Formula  Symmetry  System  Functional  Remark  Work function Φ [eV]
ScHf3Pt2  -  slab model of the (110) surface, ~8 Å thick, indexed on the ordered crystal's axes  mBEEF  -  3.34
Sc3BC3 (110) surface  #123  slab thickness = 7.0 Å  LDA  -  4.01
LaHfAu2Ga2  P-6m2  (11-20) surface, 8.9 Å film  r²SCAN+SOC  -  4.26
NbCoGe  P63mc  (11-20) surface, 4.0 Å film  LDA  -  4.55
LaPd2Ga (11-20) surface  #166  slab thickness = 6.6 Å  TM  -  3.57
CsC8  P6/mmm  (10-10) surface, 12.9 Å film  PBEsol  -  2.84
LaRhPdGa2  P4/nmm  (100) surface, 6.5 Å film  r2SCAN  -  3.80
RhCoCuAl3 (010) surface  #38  slab thickness = 4.1 Å  PBEsol  -  4.76
Y2IrSi (010) surface  #38  slab thickness = 6.2 Å  HSE12  -  3.64
RuCoNi2 (10-10) surface  #166  slab thickness = 5.9 Å  PBEsol  -  4.86
Ni4Zn3Ge (100) surface  #139  slab thickness = 3.8 Å  HISS  doubtful  4.42
MgMnAu2  Fm-3m  (110) surface, 4.5 Å film  HSE06  -  3.96
MgSc3In2 (110) surface  #123  slab thickness = 7.5 Å  PBEsol  -  3.99
Ag4Al3 (11-20) surface  #166  slab thickness = 7.2 Å  LDA  -  4.20
Y5InAl4  P4/mmm  (110) surface, 5.1 Å film  PBEsol  -  3.14
Au2Ag7Ga2 (010) surface  #12  slab thickness = 4.0 Å  HSEsol  -  4.23
Pd8Te  -  slab model of the (110) surface, ca. 12 Å thick, outermost palladium exchanged for platinum  r2SCAN  -  5.63
Ti4CoGe3 (101) surface  #140  slab thickness = 4.4 Å  r²SCAN+rVV10  -  4.28
Co2GaAl  -  (110) film, about 8 Å thick  SG4  -  4.84
BaSrPdGa (11-20) surface  #160  slab thickness = 4.4 Å  HSE06  -  2.63
Zr2ZnN (11-20) surface  #166  slab thickness = 6.5 Å  HSE06  -  3.05
Rh2Pd3  -  slab model of the (0001) surface, roughly 11 Å in thickness, a {111} face of the cubic parent, outermost rhodium substituted with ruthenium  r2SCAN  -  5.33
Mg2Pd2In3 (100) surface  #12  slab thickness = 9.1 Å  optB88-vdW  -  3.83
LaIrRhSnP (100) surface  #129  slab thickness = 6.2 Å  vdW-DF2  -  4.21